DFT results

Calculations on a surface Rh atom (bonded to 9 Rh, and to O and C of the adsorbate; level with the adsorbate-free surface's top heavy atom) beside reacted W(CO)6 (split into C4O4W (on Rh) and 2 × CO (on Rh)) on bare Rh(111) slab (surface coverage 1.01 nm⁻²) with PBEsol ΔSCF on r2SCAN+rVV10 geometries (remark: its lab check passed, but had no case like this; other products may be lower) yield a Rh 3d5/2 binding energy (referenced to the Fermi level, calibrated to one measured line) of 307.09 eV and a XPS chemical shift of Rh 3d5/2 from the substrate component of -0.13 eV.